{"formula": "Cd2TcBr8", "sg": "C2/m", "xc": "r2SCAN+rVV10", "volume [Å³/atom]": 29.7}
{"formula": "MnCu₅Sn₂", "sg": "P4/mmm, no. 123", "xc": "r²SCAN", "interband ε2 (3 eV)": 11, "interband ε2 (5 eV)": 7.8}
{"formula": "Sr₂MnPt₇P₃", "sg": "I4̄m2, no. 119", "xc": "r²SCAN", "states at the Fermi level per eV per atom of its element (Sr 4d)": 0.15, "states at the Fermi level per eV per atom of its element (Mn 3d)": 0.10, "states at the Fermi level per eV per atom of its element (Pt 5d)": 0.34, "states at the Fermi level per eV per atom of its element (P 3p)": 0.34}
{"formula": "Cs2MoBr4Cl2", "sg": "C2/m", "xc": "r2SCAN+U+rVV10", "formation energy [eV/atom]": -1.48}
{"formula": "Y2Zr2N3", "sg": "C2/m", "xc": "r²SCAN", "resistivity times mean free path along worst axis [×10⁻¹⁶ Ω m²]": 32.5}
{"formula": "K₄Ac₃PuO₈", "sg": "R3̄m, no. 166", "xc": "r2SCAN+U", "other spins edge below the valence band top [eV]": 2.08, "other spins edge above the conduction band bottom [eV]": 0.10}
{"formula": "Am2GeMoO8", "sg": "I-4", "xc": "r²SCAN", "effective density of valence states at 300 K [per cm³]": 7.4e+20, "distance to the next valence band of its spin [eV]": 0.00, "distance to the valence top of the other spin [eV]": 1.85}
{"formula": "Ca₂TiPt₇P₃", "sg": "I4̄m2, no. 119", "xc": "r²SCAN", "formation energy [eV/atom]": -1.05}